First-principles data

Q: What does r2SCAN+SOC give for Ti6AuIn (Pm-3) (at 1.5 GPa) (remark: doubtful: the average over energy may be far from the value at the Fermi level itself, and can even change the other way)?
A: The density of states within about 0.2 eV of the Fermi level is 0.935 states/eV per atom.